According to rev-vdW-DF2, the reaction HfH(NH2)CpCl2* → Hf(NH2)CpCl2* + H* on Hf/N-terminated HfN(100) has a length of the breaking Hf-H bond in the transition state of 3.05 Å, a modulus of the imaginary harmonic frequency of the transition structure on a rigid slab of 392 cm-1, a net Bader charge on the adsorbate in the activated complex of -1.20 e and a ΔE_ZPE‡ for the forward reaction of -0.07 eV.